DFT results

We ran r2SCAN+rVV10 on the reaction O-H* + Mo(NtBu)2(NMe2)2 → O-Mo(NtBu)2(NMe2)* + HNMe2 (Mo(NtBu)2(NMe2)2 = bis(tert-butylimido)bis(dimethylamido)molybdenum) on a-HfO<sub>2</sub> with an OH site density of 6.7 sites/nm² (in-plane cell area 2.39 nm²) (remark: this method missed its lab check on barriers; one patch of a glass that a learned potential made) and found that its activation barrier (from the adsorbed state) is 0.29 eV and its transition-state energy (relative to the separated reactants) is -1.41 eV.
We ran optB88-vdW//r2SCAN+rVV10 on the reaction Ru(EtCp)* + H2 → RuH(EtCp)* + H* (with that H on an atom that held the fragment) on TiN(111), with a full layer of O in the places of the next N, and H on one O in three, carrying the product of O-H* + Ru(EtCp)2 → O-Ru(EtCp)* + EtCpH (in-plane cell area 0.93 nm²) (remark: not checked against measurements; the precursor's own reaction is doubtful; the reference surface relaxed to a lower form) and found that its activation barrier (from the adsorbed state) is 0.60 eV, its transition-state energy (relative to the separated reactants) is 0.46 eV and its reaction energy (from the separated reactants to the adsorbed products) is 0.38 eV.